formula  symmetry  functional  remark  alloy formation enthalpy from the I4̄2d parent compounds AgGaS₂ and AgGaTe₂ [meV/atom]
Ag₂Ga₂TeS₃  C2, #5  LDA  doubtful: it includes the strain energy of another functional's geometry  23.40